DFT results

[optB88-vdW//rev-vdW-DF2] reaction CH3N(CH)CH3* + O* → CH3N(C)CH3* + OH* on the W(110) surface (remark: not checked against measurements): energy of reaction with all species adsorbed separately = 0.69 eV
[RPBE ΔSCF on r2SCAN+rVV10 geometries] Cu(100), with half a layer of Cl in fourfold hollows (c(2×2)), surface Cu atom (bonded to 12 Cu; 3.4 Å below the surface's top heavy atom; one of 16 alike): copper 2p3/2 electron binding energy below the Fermi level after calibration against a single experimental peak = 932.74 eV, Cu 2p3/2 binding energy shift relative to the substrate peak = -0.07 eV
[HSE06 on r2SCAN geometries] amorphous In-Ga oxide (In:Ga = 2:1), In atom (bonded to 6 O; 3.47 Å from the defect) at interstitial H (charge +1; as a hydroxyl; nearest metals Ga at 2.5 Å, Ga at 2.6 Å, Ga at 2.6 Å, In at 2.8 Å and In at 2.9 Å) (remark: such values missed their lab check, which had only other elements; a learned potential made the glass): ¹¹⁵In NQCC (C_Q) = 241 MHz
[r2SCAN + Boltzmann transport with a constant relaxation time] CaPdPb in Pnma, No. 62, r2SCAN-optimized geometry with lattice parameters b < a < c (remark: this method missed its lab check on Hall coefficients for a constant mean free path): ordinary low-field Hall coefficient R_H for B ∥ a at 295 K (negative for electrons) = 0.135 ×10⁻¹⁰ m³/C, ordinary low-field Hall coefficient R_H for B ∥ b at 295 K (negative for electrons) = -4.17 ×10⁻¹⁰ m³/C, weak-field ordinary Hall constant at 295 K for a c-axis field (positive if hole-like) = -4.38 ×10⁻¹⁰ m³/C, ordinary Hall effect (OHE) coefficient averaged over orientations at 295 K (weak field, negative for electrons) = -2.81 ×10⁻¹⁰ m³/C
[r2SCAN+rVV10] clean GaN(10-10), band of the antisymmetric Ga-N stretch of NH bonded to three Ga (mixed with the skeletal bend at NH bonded to three Ga; 2 modes per cell) at the reacting site after the step H2O(g) → OH* + H* (at two bonded surface atoms (bare Ga and bare N)), 1.3 nm² surface cell (remark: the product may have lower forms; less sure, as it couples to atoms that were held): intensity-weighted mean harmonic frequency = 589 cm⁻¹, harmonic frequency with H replaced by D = 538 cm⁻¹
[r2SCAN-D4//ωB97X-D3(BJ)] gas-phase dissociative ionization e⁻ + NiCl2(NHMe2) → NiCl(NHMe2) + Cl⁺ + 2 e⁻ (remark: not checked against measurements): thermodynamic energy threshold E_thr at 0 K = 16.74 eV
[rev-vdW-DF2] TiSi2(131) surface step CH2NH(ad) → CHNH(ad) + H(ad) (Strukturbericht C54, Si/Ti-terminated, cell edges a < b < c) (remark: this method missed its lab check): activation barrier relative to the adsorbed reactant = 0.60 eV, apparent activation barrier, referenced to the gas-phase reactant = -1.66 eV
[DFT (LDA)] wurtzite Al0.75Sc0.25N with 8.33% Y on the cation sublattice, (0001) thin film under +2% biaxial strain, one quasirandom Al32Sc12Y4N48 supercell (remark: the same calculation in r2SCAN+rVV10 missed its lab check): electromechanical coupling coefficient k_t² = 31.5 %
[transition-state theory on r2SCAN+rVV10] hydrogen-free silicon oxycarbide glass with 9 atomic percent carbon (simulated as Si42C10O64), one NH3 molecule, bottleneck of one cell, ring = 9 Si + 2 C + 7 O, d(bottleneck center–nearest atom) = 1.57 Å in the unperturbed host, guest–host d_min = 1.70 Å for H···O (remark: not checked against measurements; the glass is a bond-switching model; may hold only below about 10^-3 Pa; for the intact gas, which may also react with the glass; uncertain by an order of magnitude or more; a real film may be far more permeable): log₁₀[P/(mol m⁻¹ s⁻¹ Pa⁻¹)] (that cell, dilute gas, 25 °C) = -48.8
[DFT (r2SCAN)] low-density a-InGaZnO4 model with ρ = 4.75 g·cm⁻³, O atom (bonded to 2 In and 1 Ga; 3.07 Å from the defect) at interstitial H (charge -1; as a hydroxyl; nearest metals In at 2.5 Å, Zn at 2.5 Å, In at 2.8 Å, Ga at 2.9 Å and In at 3.0 Å) (remark: not checked against measurements; a learned potential made the glass; metals trap two of the electrons, and in HSE06 such forms are almost never as stable as charge +1; without the cell's charged background, about 0.2 eV higher per unit of positive charge; with the core hole its sign may differ): O 1s BE shift (initial state only) vs. mean O BE of the defect-free film = 0.22 eV, O 1s binding energy shift without final-state effects, relative to the same atom in the absence of the defect = 0.07 eV
[B2GP-PLYP-D3(BJ)//ωB97X-D3(BJ)] formation of the NH3⁺/W(CO)2⁻ ion pair in electron collisions with free W(CO)2(NH3) molecules (remark: not checked against measurements): thermodynamic energy threshold E_thr at 0 K = 9.97 eV
[CCSD(T)//ωB97X-D3(BJ)] reaction MoSCl2(g) + e⁻ → MoSCl(g) + Cl⁻(g) (remark: not checked against measurements; some of this molecule's thresholds have a large triples correction): thermodynamic energy threshold E_thr at 0 K = 0.57 eV